DFT results

r2SCAN+rVV10 run on AcAgS2 (space group P-421m) finished: ΔE_hull = 94 meV per atom, cohesive energy = 4.88 eV per atom, calculated density = 6.19 g/cm^3, energy of formation including the spin-orbit interaction = -1.588 eV per atom
r2SCAN+U run on Cu3CdTi4O12 (space group Im-3) finished: ΔE_hull = 25 meV per atom, calculated density = 5.63 g/cm^3